Simulation summary

| compound | space group | system | theory | remark | result |
|---|---|---|---|---|---|
| Zr3PdAu2Zn3 | P-62m | neutral Zn interstitial, 27-atom cell, from the pure elements | HSE06 | doubtful: it includes the strain energy of another functional's geometry | energy of formation 1.5 eV |
| NiSe | - | (0001) film, about 8 Å thick, with S for the outermost Se | PBEsol | - | mean nearest-neighbour (NN) spacing 2.143 Å; vertical distance between the top and bottom atoms 5.386 Å; nearest-neighbour distance from a substitution site to the rest of the slab 2.099 Å |
| Ga₃InPSb₃ | P1 | (010) slab, d_slab = 4.3 Å | PET-OMAD-S (machine-learned potential) | - | specific surface energy 0.4 J m⁻² |
| Zn₂MgO₃ | P2₁/m | point defect Li_{Zn} (site 2 of 2), 1 of 8 replaced | LDA | doubtful: it includes the strain energy of another functional's geometry | energy of substitution 0.2 eV |